Simulation summary

intermetallic AuSn2 (space group Pnnm, #58), 119Sn Mössbauer spectroscopy
functional: r2SCAN
isomer shift against CaSnO3 or SnO2 (Sn): 2.33 mm/s
quadrupole splitting (Sn): -0.83 mm/s
field gradient Vzz (Sn): 9.06 ×10²¹ V/m²
field gradient's asymmetry (Sn): 0.81

BaAg2SiTe2S2 (space group C2, #5)
functional: r2SCAN+rVV10
electrons per atom (filled shells, Ag 4d): 9.9
band centre from the valence band top (filled shells, Ag 4d): -4.45 eV
electrons per atom (filled shells, Ba 5p): 6.0
band centre from the valence band top (filled shells, Ba 5p): -14.02 eV
electrons per atom (filled shells, Si 3p): 2.3
electrons per atom (filled shells, Te 5s): 1.8